Formula  Symmetry  System  Method  Remark  Result
α-cristobalite SiO2(101) with 4.9 single silanols per nm²  -  band of the O-H stretch of OH bonded to Hf (the 2nd highest in wavenumber of 3 such; one mode per cell) at the reacting site before the step Hf-O-H* + GaMe3 → Hf-O-GaMe2* + CH4 (earlier: HfCl4 binds at O-H and loses Cl as HCl, then H2O replaces the grafted group's Cl with OH, releasing HCl (three times)), 1.6 nm² cell  PBEsol  such values missed their lab check in r2SCAN+rVV10  harmonic wavenumber 3752 cm-1
clean, 2×1-reconstructed (001) face of silicon  -  band of the Si-H stretch of SiH2 bonded to Cl and Ge (2 modes per cell) at the reacting site after the step SiH3Cl(g) → SiH2Cl* + H* (at the two atoms of one dimer (bare Si and bare Ge)), A_cell = 2.4 nm²  r2SCAN+rVV10  the product may have lower forms  harmonic wavenumber (intensity-weighted mean) 2227 cm-1; anharmonic wavenumber (Morse estimate) 2148 cm-1; harmonic wavenumber with D in place of H 1606 cm-1
clean Rh(111)  -  band of the antisymmetric deformation of CH3 bonded to Al (mixed with the antisymmetric deformation of CH3 bonded to Al and Rh; 2 modes per cell) at the reacting site before the step Cl* + AlMe2* → AlMe2Cl (earlier: AlMe2Cl monomer dissociates at its bond to Cl), A_cell = 1.0 nm²  PBEsol  such values missed their lab check in r2SCAN+rVV10  harmonic wavenumber (intensity-weighted mean) 1358 cm-1
wurtzite GaN  P63mc  Fe on Ga's site next to interstitial N, charge 0, Cs symmetry, local vibrational mode: the 2nd highest of 4, mainly a stretch of Fe-N  RPBE at r2SCAN's lattice  -  harmonic wavenumber 850 cm-1
zinc-blende GaAs  F-43m  sulfur-beryllium pair (SAs–BeGa), charge 0, C3v symmetry, local vibrational mode: the 2nd highest of 2  HSE06 at r2SCAN's lattice  -  harmonic wavenumber (64-site cell, one k-point) 362 cm-1
polar orthorhombic HfO2  Pca2_1  hydrogen-zirconium pair (H(i)–Zr(Hf)), charge -1, C1 symmetry, local vibrational mode: the 3rd highest of 3  PBEsol at r2SCAN's lattice  -  harmonic wavenumber 1046 cm-1
amorphous InGaZnO4 with 6.9 OH per nm²  -  band of the bend of OH bonded to Ga and In (the 2nd highest in wavenumber of 4 such; one mode per cell) at the reacting site before the step O-H* + MoO2Cl2 → O-MoO2Cl* + HCl, 1.2 nm² cell  PBEsol  such values missed their lab check in r2SCAN+rVV10; one small patch, and a learned potential made the glass  harmonic wavenumber 922 cm-1
clean Ru(0001)  -  band of the rock of CH3 bonded to three Ru (mixed with the torsion of CH3 bonded to three Ru; the higher in wavenumber of 2 such; one mode per cell) at the reacting site after the step SiMe3* → SiMe2* + Me* (earlier: SiMe3(NMe2) dissociates at its bond to NMe2), A_cell = 1.0 nm²  r2SCAN+rVV10  such values missed their lab check in r2SCAN+rVV10; the product may have lower forms  harmonic wavenumber 486 cm-1